Calculated properties

polar orthorhombic (Pca21) Hf0.5Zr0.5O2 with Al on 6.25% of the cation sites and compensating vacancies on 1.56% of the O sites, (001) film at -2% biaxial strain, one quasi-random Hf15Zr15Al2O63 cell, uniform polarization reversal with oxygen crossing the cation planes, through Pbcm by DFT-LDA (remark: the same calculation in r2SCAN+rVV10 missed its lab check; real films switch at far lower fields) => intrinsic coercive field from the path's steepest slope (forward) 17.3 MV/cm, intrinsic coercive field from the path's steepest slope (backward) 14.2 MV/cm
wurtzite-type GaN with scandium substituted on 33.3% of the cation sites, -2% biaxially strained (0001) film, disorder represented by a single Ga<sub>32</sub>Sc<sub>16</sub>N<sub>48</sub> SQS, concerted polarization flip through the flat-layered hexagonal structure by DFT-LDA (remark: the same calculation in r2SCAN+rVV10 missed its lab check; real films switch at far lower fields) => intrinsic coercive field from the path's steepest slope (forward) 33.1 MV/cm, intrinsic coercive field from the path's steepest slope (backward) 33.1 MV/cm
polar orthorhombic (Pca21) ZrO<sub>2</sub> with Sr on 3.12% of the cation sites and compensating vacancies on 1.56% of the O sites, (001)-oriented film at -1% epitaxial strain, biaxial, one Zr<sub>31</sub>SrO<sub>63</sub> special quasirandom structure, uniform switching in which polar layers become spacers and vice versa by r2SCAN+rVV10 (remark: this method missed its lab check; real films switch at far lower fields) => intrinsic coercive field from the path's steepest slope (forward) 9.0 MV/cm, intrinsic coercive field from the path's steepest slope (backward) 7.3 MV/cm
wurtzite-type AlN with boron substituted on 8.33% of the cation sites, +2% biaxially strained (0001) film, disorder represented by a single Al<sub>44</sub>B<sub>4</sub>N<sub>48</sub> SQS, concerted polarization flip through the flat-layered hexagonal structure by r2SCAN+rVV10 (remark: this method missed its lab check; real films switch at far lower fields) => intrinsic coercive field from the path's steepest slope (forward) 28.9 MV/cm, intrinsic coercive field from the path's steepest slope (backward) 29.0 MV/cm
wurtzite-type Al<sub>0.75</sub>Sc<sub>0.25</sub>N with gallium substituted on 16.7% of the cation sites, zero stress, single Al<sub>28</sub>Sc<sub>12</sub>Ga<sub>8</sub>N<sub>48</sub> SQS, homogeneous polarization switching via the nonpolar h-BN-like phase by r2SCAN+rVV10 (remark: this method missed its lab check; real films switch at far lower fields) => intrinsic coercive field from the path's steepest slope (forward) 21.1 MV/cm, intrinsic coercive field from the path's steepest slope (backward) 20.6 MV/cm
ZrO<sub>2</sub> (polar orthorhombic, Pca2_1) co-doped with La on 3.12% and Al on 3.12% of cation sites, with charge-compensating vacancies on 1.56% of the O sublattice, fully relaxed, one Zr<sub>30</sub>LaAlO<sub>63</sub> SQS, uniform switching through the tetragonal P4_2/nmc structure by r2SCAN+rVV10 (remark: this method missed its lab check; real films switch at far lower fields) => intrinsic coercive field from the path's steepest slope (forward) 8.7 MV/cm, intrinsic coercive field from the path's steepest slope (backward) 6.1 MV/cm
polar orthorhombic (Pca21) ZrO2 with Mg on 3.12% of the cation sites and compensating vacancies on 1.56% of the O sites, (111) film at +3% biaxial strain, one quasi-random Zr31MgO63 cell, uniform polarization reversal with oxygen crossing the cation planes, through Pbcm by DFT-LDA (remark: the same calculation in r2SCAN+rVV10 missed its lab check; the polar phase is strongly distorted; real films switch at far lower fields) => intrinsic coercive field from the path's steepest slope (forward) 15.9 MV/cm, intrinsic coercive field from the path's steepest slope (backward) 16.9 MV/cm
polar orthorhombic (Pca21) Hf0.5Zr0.5O2 with Sn on 12.5% of the cation sites, stress-free, one quasi-random Hf14Zr14Sn4O64 cell, uniform polarization reversal with oxygen crossing the cation planes, through Pbcm by DFT-LDA (remark: the same calculation in r2SCAN+rVV10 missed its lab check; real films switch at far lower fields) => intrinsic coercive field from the path's steepest slope (forward) 15.4 MV/cm, intrinsic coercive field from the path's steepest slope (backward) 15.5 MV/cm
Pca2₁ ZrO<sub>2</sub> with Y on 6.25% and Nb on 6.25% of the cation sites, (001)-oriented film at -2% epitaxial strain, biaxial, one Zr<sub>28</sub>Y<sub>2</sub>Nb<sub>2</sub>O<sub>64</sub> special quasirandom structure, uniform switching in which polar layers become spacers and vice versa by DFT (PBEsol) (remark: the same calculation in r2SCAN+rVV10 missed its lab check; real films switch at far lower fields) => intrinsic coercive field from the path's steepest slope (forward) 9.0 MV/cm, intrinsic coercive field from the path's steepest slope (backward) 9.8 MV/cm
Hf<sub>0.5</sub>Zr<sub>0.5</sub>O<sub>2</sub>:Ce (Pca2₁, Ce on 6.25% of cation sites), (001) film, +2% biaxial strain, Hf<sub>15</sub>Zr<sub>15</sub>Ce<sub>2</sub>O<sub>64</sub> SQS cell, homogeneous polarization switching via Pbcm with O crossing the cation planes by r2SCAN meta-GGA (remark: the same calculation in r2SCAN+rVV10 missed its lab check; real films switch at far lower fields) => intrinsic coercive field from the path's steepest slope (forward) 15.8 MV/cm, intrinsic coercive field from the path's steepest slope (backward) 15.7 MV/cm
polar orthorhombic (Pca21) Hf<sub>0.5</sub>Zr<sub>0.5</sub>O<sub>2</sub> with Cd on 9.38% of the cation sites and compensating vacancies on 4.69% of the O sites, fully relaxed, one Zr<sub>15</sub>Hf<sub>14</sub>Cd<sub>3</sub>O<sub>61</sub> SQS, uniform shift-across (SA) switching path through Pbcm, O passing through the cation planes by DFT (PBEsol) (remark: the same calculation in r2SCAN+rVV10 missed its lab check; the polar phase is strongly distorted; a more distorted form of the stress-free polar phase is lower; real films switch at far lower fields) => intrinsic coercive field from the path's steepest slope (forward) 19.0 MV/cm, intrinsic coercive field from the path's steepest slope (backward) 23.2 MV/cm
Mo-doped polar orthorhombic (Pca2_1) HfO<sub>2</sub> with Mo on 12.5% of the cation sites and compensating vacancies on 6.25% of the cation sites, fully relaxed, one Hf<sub>26</sub>Mo<sub>4</sub>O<sub>64</sub> SQS, uniform shift-across (SA) switching path through Pbcm, O passing through the cation planes by DFT-LDA (remark: the same calculation in r2SCAN+rVV10 missed its lab check; real films switch at far lower fields) => intrinsic coercive field from the path's steepest slope (forward) 25.2 MV/cm, intrinsic coercive field from the path's steepest slope (backward) 23.3 MV/cm